Computed values

a single Ta adatom on β-Si3N4(10-10) with 4.5 NH2 and 4.5 NH per nm², unreacted with the surface
functional: rev-vdW-DF2
remark: the same calculation in r2SCAN+rVV10 missed its lab check
adatom binding energy Eb, free-atom reference (positive = bound): 1.82 eV

OH on clean Ni(100), molecularly adsorbed at 1.04 per nm²
functional: RPBE
remark: the same calculation in r2SCAN+rVV10 missed its lab check
electronic adsorption energy ΔE_ads, exothermic negative: -3.02 eV

ZrN in Fm-3m, no. 225, B(i) center, B replaces N and the displaced N goes off-lattice (lowest-energy site), 1 N neighbours, vs. α-rhombohedral B
functional: PBEsol on rescaled r²SCAN geometries
remark: not checked against measurements
solution energy E_sol excluding zero-point energy: 3.86 eV

Mg3CdTe4 in P-43m, no. 215, Au(Cd) center, chemically ordered alloy
functional: HSE06 hybrid DFT
zero-phonon line for electron capture in charge state 0: 1.97 eV
E_rel (e⁻ capture at q = 0): 0.26 eV
mean phonon energy Eph for capture of an electron by the 0 charge state: 23 meV
lower-bound estimate of the Huang–Rhys parameter S for electron trapping in charge state 0: 11.5
classical barrier for electron capture by multiphonon emission at a center of charge 0: 2.76 eV
luminescence band maximum for radiative capture of an electron by the defect with charge 0: 1.71 eV

substitutional chlorine impurity (Cl_O) in amorphous In-Ga-Zn-O of composition In:Ga:Zn = 1:3:2, O site, d(Ga–O) = 1.84, 1.85 Å and d(Zn–O) = 1.99 Å in the defect-free cell
functional: r2SCAN meta-GGA
remark: a learned potential made the glass; not checked against measurements; one site in one model
Fermi level, counted upwards from the conduction band minimum, at which the ion takes two electrons and parts into a neutral O vacancy and a distant ion (charge +1): 0.38 eV

bare TiSi2 (001) substrate (C54 phase), F atom (bonded to Ti of the surface; one of 3 alike) of reacted SF4 (split into S (on Si and Ti), 3 × F (on Ti) and F (on Si and Ti)), areal coverage of 0.64 per square nanometer
functional: PBEsol ΔSCF on r²SCAN+rVV10 geometries
remark: its lab check passed, but had no case like this; the thin slab distorts; the surface is metastable, as it has a lower form; other products may be lower
F 1s binding energy (referenced to the Fermi level, calibrated to one measured line): 683.77 eV

gas-phase reaction Hf(CH3O)2(OH)2 + H2O → Hf(CH3O)(OH)3 + CH3OH
functional: CCSD(T)//ωB97X-D3(BJ)
remark: the same calculation in ωB97M-V missed its lab check on transition metals' reaction enthalpies
enthalpy change from reactants to products at 298 K: 10.7 kJ/mol

monoclinic HfO2(-111):S (5.3 S per nm² in place of O, initially bare), recoil ejection of HfS3 from the surface, single trajectory, E_recoil = 17.5 eV, HfS3 with its bridging ligands kicked collectively along the outward normal, 3 Hf–O + 5 S–Hf bonds to the surface, Hf depth 1.44 Å below the top atom, cell area 1.31 nm², 0 K, leaving fragment = kicked atoms + ligands still attached − any lost
functional: r²SCAN molecular dynamics
height gained by the departing fragment at t = 15.54 fs: 0.53 Å
height gained by the departing fragment at t = 34.06 fs: 1.07 Å
height gained by the departing fragment at t = 53.74 fs: 1.54 Å
height gained by the departing fragment at t = 77.72 fs: 2.01 Å
height gained by the departing fragment at t = 107.72 fs: 2.53 Å
height gained by the departing fragment at t = 137.72 fs: 3.02 Å

monoclinic ZrO2, F(i)–Ge(Zr) pair, charge 0, spin 1/2, about C1 symmetry, nucleus: Zr with 8 O at 2.05 to 2.38 Å, 2.23 Å from the atom with the most spin
functional: HSE06 hybrid DFT
remark: a lower, rearranged state exists; the isotropic part is numerically unsure by about 3 MHz; the isotropic part lacks core polarization
⁹¹Zr principal hyperfine coupling constant of smallest magnitude: 12.7 MHz
zirconium-91 principal hyperfine coupling (intermediate in magnitude): 13.2 MHz
A(⁹¹Zr) principal value (largest in magnitude): 14.2 MHz

reactant complex of the gas-phase abstraction Rh(MeCp)(chd) + CH3 → Rh(cyclo[CH2CHCHCHCHCH])(MeCp) + CH4, doublet; chd: 1,3-cyclohexadiene
functional: PW6B95-D3(BJ)//ωB97X-D3(BJ)
remark: not checked against measurements
enthalpy minus the summed enthalpies of the isolated reactants, all at 298 K: -28.1 kJ/mol

O on As's site near the interface of Al2O3 on As-terminated In0.5Ga0.5As(001), 9.4 Å into the In0.5Ga0.5As from interface 2, the lower As-terminated (001) face of In0.5Ga0.5As against Al2O3, at a site bonded to 2 Ga + 2 In
functional: TASK
remark: one site in one model; the same calculation in HSE06 missed its lab check
trap energy ET − EV for the +1/-1 transition, with respect to the In0.5Ga0.5As valence band: 0.61 eV

3C-SiC in F-43m, vacancy of Si next to interstitial H, 3C polytype, charge -1, C3v symmetry, atom: the defect's H, with 1 C as neighbours
functional: r2SCAN meta-GGA
Einstein frequency along the stiffest axis (all other atoms fixed): 2899 cm⁻¹
ν̃_E (intermediate-stiffness axis, all other atoms fixed): 963 cm⁻¹
Einstein-oscillator wavenumber ν̃_E for one atom vibrating along its axis of smallest force constant in an otherwise rigid lattice: 957 cm⁻¹